Calculated properties

Formula & Symmetry & Functional & Result \\
\hline
ScSe & P63/mmc & DFT (r2SCAN) & ρλ figure of merit along the worst transport axis 44.4 ×10⁻¹⁶ Ω m² \\
Ag2AuZn4 & Cmmm & DFT (r2SCAN) & ρλ figure of merit along the worst transport axis 13.8 ×10⁻¹⁶ Ω m² \\
Mg2Cu & I4/mcm & DFT (r2SCAN) & ρλ figure of merit along the worst transport axis 11.4 ×10⁻¹⁶ Ω m² \\
Mg7Ag3 & C2/m & DFT (r2SCAN) & ρλ figure of merit along the worst transport axis 15.5 ×10⁻¹⁶ Ω m² \\
BaNi2Zn & R-3m & DFT (r2SCAN) & ρλ figure of merit along the worst transport axis 36.8 ×10⁻¹⁶ Ω m² \\
Ba2Au3Zn4Al & P-4m2 & DFT (r2SCAN) & ρλ figure of merit along the worst transport axis 36.9 ×10⁻¹⁶ Ω m² \\
Y2Pd2Ga3 & C2/m & DFT (r2SCAN) & ρλ figure of merit along the worst transport axis 23.1 ×10⁻¹⁶ Ω m² \\
CaYPdCu & Amm2 & DFT (r2SCAN) & ρλ figure of merit along the worst transport axis 21.6 ×10⁻¹⁶ Ω m² \\
Nb5Mo4Pd & P4/mmm & DFT (r2SCAN) & ρλ figure of merit along the worst transport axis 14.7 ×10⁻¹⁶ Ω m² \\
SrCa7Mn7TiO22 & Cm & r2SCAN+U & ρλ figure of merit along the worst transport axis 267 ×10⁻¹⁶ Ω m²; degree of spin polarization of the current 100 % \\
NiRh2Ir & I4/mmm & DFT (r2SCAN) & ρλ figure of merit along the worst transport axis 11.7 ×10⁻¹⁶ Ω m² \\
BaCuAl & Pnma & DFT (r2SCAN) & ρλ figure of merit along the worst transport axis 63.0 ×10⁻¹⁶ Ω m² \\